{"compound": "[Au(C2HO4)(H2O)](aq)", "system": "linear, singlet, ligand bound by 1 carboxyl O, protonated at carboxyl O; ligand, in any protonation state: oxalate", "method": "B3LYP-D4/C-PCM with 12 explicit outer waters", "mean coordination bond length ⟨Au–O(carboxyl)⟩ [Å]": 2.041, "d_avg(Au–OH₂) [Å]": 2.060, "count of donated hydrogen bonds to outer-sphere water": 3, "number of H-bonds accepted by the solute from the outer waters": 4}